First-principles data

Formula; Symmetry; Theory; Shear modulus [GPa]; Young's modulus E [GPa]
Hf4C3O; R-3m, No. 166; r²SCAN; 156; 382